DFT results

We ran transition-state theory on optB88-vdW//r2SCAN+rVV10 on methoxo(methyl)bis(methylcyclopentadienyl)hafnium adsorbed on a full inhibitor layer of ethanol (bound by EtOH + OH* → C2H5O* + H2O; 5.9 per nm²) on amorphous HfO₂ surface with an OH density of 6.7 nm⁻² (at a gas pressure of 10 Pa, in a 1.19 nm² simulation cell) (remark: not checked against measurements; one patch of a glass that a learned potential made; with estimated vibrations) and found that its log10 of the equilibrium fractional coverage by the intact molecule at 250 °C, ignoring reactions is -4.8.

When bis(hexafluoroacetylacetonato)copper adsorbed on amorphous SiO₂ surface with an OH density of 4.1 nm⁻² (at a gas pressure of 10 Pa, in a 2.90 nm² simulation cell) is calculated with transition-state theory on rev-vdW-DF2//r2SCAN+rVV10 (remark: not checked against measurements; one patch of a glass that a learned potential made; the slab has a lower form), the log10 of the equilibrium fractional coverage by the intact molecule at 250 °C, ignoring reactions is -5.1.

When bis(ethylcyclopentadienyl)ruthenium adsorbed on a full inhibitor layer of 1,2-ethanedithiol (bound by ethanedithiol → C2H5S2* + ½ H2; 3.4 per nm²) on pristine (100) surface of TiN (supercell area of 1.78 nm²) is calculated with transition-state theory on rev-vdW-DF2//r2SCAN+rVV10 (remark: not checked against measurements; the reference layer relaxed to a lower form; with estimated vibrations), the Arrhenius E_des for intact molecular desorption at 250 °C is 0.68 eV, the log10[k_des,mol (s⁻¹)] at 150 °C is 10.2, the log10[k_des,mol (s⁻¹)] at 250 °C is 11.7 and the log10[k_des,mol (s⁻¹)] at 350 °C is 12.8.

When the reaction HfCl4 → HfCl3* + Cl* at a full inhibitor layer of pinacolborane (bound by HBpin → BC6H12O2* + ½ H2; 2.7 per nm²) on W(110) (clean surface) (supercell area of 1.48 nm²) is calculated with optB88-vdW//r2SCAN+rVV10 (remark: not checked against measurements; from a constrained structure, not a true saddle; the inhibitors move aside, over an unknown barrier; the top may be a constrained point on the way into the layer), the ETS relative to the separated reactants is 0.53 eV and the transition-state destabilization by the inhibitor (positive if raised), inhibited minus uninhibited surface at their respective best sites is 2.97 eV.

We ran transition-state theory on r2SCAN+rVV10 on the reaction C5H7N2* + H2O → IMe + OH* at a full inhibitor layer of 1,3-dimethylimidazol-2-ylidene (bound by IMe → C5H7N2* + ½ H2; 3.4 per nm²) on bare Cu(111) (1.48 nm² cell, gas at 10 Pa) (remark: this method missed its lab check on layers' densities and losses; the loss may only thin the layer) and found that its log₁₀ of the net reaction rate per surface site (s⁻¹) at 150 °C, side reactions ignored is -2.8, its log₁₀ of the net reaction rate per surface site (s⁻¹) at 250 °C, side reactions ignored is -2.2, its log₁₀ of the net reaction rate per surface site (s⁻¹) at 350 °C, side reactions ignored is -1.7 and its log₁₀ of the net reaction rate per surface site (s⁻¹) at 450 °C, side reactions ignored is -1.4.

When the reaction HfCp(NMe2)3 → C11H22HfN3* + H* (by C-H scission; HfCp(NMe2)3 = (cyclopentadienyl)tris(dimethylamido)hafnium) at a full inhibitor layer of benzenethiol (bound by PhSH → C6H5S* + ½ H2; 1.9 per nm²), less one molecule per cell, on bare Ru(0001) (1.57 nm² cell, gas at 10 Pa) is calculated with transition-state theory on optB88-vdW//r2SCAN+rVV10 (remark: not checked against measurements; an unconfirmed saddle; the inhibitors move aside, over an unknown barrier; with estimated vibrations), the kB T² d ln k/dT for the reaction from the adsorbed state at 250 °C is 0.54 eV, the log10(k/s⁻¹) from the adsorbed state at 250 °C is 7.9, the log kb (base 10, backward reaction, s⁻¹) at 250 °C is 5.9 and the log10 of the reactive uptake coefficient at 250 °C is -0.4.